SnGeO4 [Cmmm, No. 65], +3% biaxial strain in (010), no Poisson relaxation
functional: PBE
minimum optical phonon frequency ω_min at the Γ point (imaginary modes negative): 137.1 cm^-1

CuPt-ordered InGaP2 [R3m], +0.75% biaxial strain in the (0001) plane
functional: PBE
V/N: 23.9 Å3/atom

Ba2In2O5 [Ima2]
functional: PBEsol
enthalpy of formation: -2.17 eV per atom

Y2HfGeO7 [Cm], at 10 GPa
functional: r²SCAN
V/N: 11.6 Å3/atom